DFT results

| formula | case | theory | remark | log10 of the backward rate constant in site⁻¹ s⁻¹ at 300 °C and unit coverages |
|---|---|---|---|---|
| surface reaction SiFI_ads → SiI_ads + F_ads on C54-type TiSi2(131) terminated by both Si and Ti atoms (axis convention a < b < c) | - | harmonic transition-state theory on rev-vdW-DF2 | this method missed its lab check on barriers; the surface itself rearranges | 11.8 |
| *CHNH2 → *NH2 + *CH on the Si-terminated (10-12) facet of NbSi2 | - | harmonic transition-state theory on rev-vdW-DF2 | this method missed its lab check on barriers | -6.8 |
| reaction Sc(cyclo[C(CH2)CHCHCHCH])* → Sc* + cyclo[C(CH2)CHCHCHCH]* on Al/Sc-terminated Al3Sc(111) precovered with 12.1 N per nm² | 1.16 nm² cell | harmonic transition-state theory on optB88-vdW//rev-vdW-DF2 | the same calculation in rev-vdW-DF2 missed its lab check on clean surfaces' barriers; the surface itself rearranges; the layer rearranges into a higher form than its reference, and a lower one may exist; the layer rearranges into a lower form than its reference; the layer has a lower arrangement that the search missed; counts from the reactant's rearranged layer; the top may be too high, as its layer is in a higher form than the reactant's; may include a further rebuilding of the surface | -10.1 |
| *NH3 + *I → *NH2 + *HI on MoSi2(10-11) (hexagonal, Si-terminated) | - | harmonic transition-state theory on rev-vdW-DF2 | this method missed its lab check on barriers | 7.5 |
| Br atom transfer from adsorbed SiHBr2 to the Si-terminated (112) surface of tetragonal WSi2, leaving SiHBr* | - | harmonic transition-state theory on rev-vdW-DF2 | this method missed its lab check on barriers; the surface itself rearranges; no saddle, as the path falls straight to the products | 8.7 |
| reaction Mo((CH3)3CN)2(CH3)Cl* + H* → Mo((CH3)3CN)2Cl* + CH4* on Mo(110) | - | harmonic transition-state theory on optB88-vdW//rev-vdW-DF2 | the same calculation in rev-vdW-DF2 missed its lab check on barriers; further bonds break past the saddle | 3.0 |
| step in which surface-bound Al(CH3CH(CH2)CH3)3 and RhF6 react to leave Al(CH3CH(CH2)CH3)3F and RhF5 bound to the (110) face of RhAl terminated by aluminum and rhodium | - | harmonic transition-state theory on optB88-vdW//rev-vdW-DF2 | the same calculation in rev-vdW-DF2 missed its lab check on barriers; no saddle, as the path falls straight to the products; further bonds break past the saddle | -24.2 |
| elementary step *RuF5 + *Si(CH3)3 → *RuF4 + *SiF(CH3)3 on the Ru(0001) surface | - | harmonic transition-state theory on optB88-vdW//rev-vdW-DF2 | the same calculation in rev-vdW-DF2 missed its lab check on barriers; further bonds break past the saddle | -0.4 |
| dissociation of adsorbed CH3CCH into CH3CC* and H* on Al-terminated θ-CuAl2(001) | - | harmonic transition-state theory on RPBE//rev-vdW-DF2 | the surface itself rearranges | 7.8 |
| Ta(C2H5)F4(a) + H(a) → TaF4(a) + C2H6(a) on Al3Ta(110) (Al-terminated) | - | harmonic transition-state theory on r2SCAN+rVV10//rev-vdW-DF2 | the same calculation in rev-vdW-DF2 missed its lab check on barriers | 2.6 |
| surface reaction Mo(NH2)Br2(ads) + H(ads) → Mo(NH2)Br(ads) + HBr(ads) on Mo/N-terminated β-Mo2N(001) | - | harmonic transition-state theory on RPBE//rev-vdW-DF2 | the program warned about an electronic state; close to its periodic image, so may depend on the cell's size; no saddle, and the path may rise further | 5.8 |
| reaction Co(CH2CHCH2)* → Co* + CH2CHCH2* on Co/Si-terminated CoSi(100) precovered with 8.5 SiCl per nm² | 1.17 nm² cell | harmonic transition-state theory on RPBE//rev-vdW-DF2 | the layer rearranges into a higher form than its reference, and a lower one may exist; the program warned about an electronic state; an adsorbed state may be short-lived; the search may have missed a lower arrangement of the layer; a lower path may have been missed; no saddle, and the path may rise further | -5.1 |